DFT results

yttrium aluminum indium nitride (YAlIn<sub>2</sub>N<sub>4</sub>) (space group P-42m, tetragonal) by DFT-PBEsol (remark: without LO-TO splitting) -> highest zone-center phonon 635 cm⁻¹
hafnium antimonide (HfSb<sub>2</sub>) (space group I4/mmm, tetragonal) by MS1 -> density of states within about 0.2 eV of the Fermi level 0.403 states/eV per atom, mean Fermi velocity 8.673 10⁵ m/s
yttrium zinc silicide (Y<sub>2</sub>ZnSi<sub>2</sub>) (space group Immm, orthorhombic) by vdW-DF3-opt1 -> formation energy -0.68 eV per atom
lanthanum scandium oxide (LaSc<sub>3</sub>O<sub>6</sub>) (space group R-3, rhombohedral) by DFT-PBEsol (remark: doubtful) -> lattice thermal conductivity along the c axis at 300 K 3.431 W/(m K)
corundum-type V<sub>2</sub>O<sub>3</sub>, -3.6% isotropic strain within the (10-10) plane by PBEsol+U -> magnetic moment 0.80 μB per atom
beryllium sulfide (BeS) (space group P-3m1, trigonal) by DFT (LDA) -> volume 15.0 Å³ per atom
CS<sub>2</sub> (space group R-3c, rhombohedral), external pressure of 2 GPa by HSE06+D3(BJ) -> calculated band gap 3.21 eV
Li<sub>2</sub>GeSe<sub>3</sub> (space group Imm2, orthorhombic) by PET-OMAD-S (machine-learned potential) -> lowest optical phonon at the zone centre (negative if imaginary) 49.48 cm⁻¹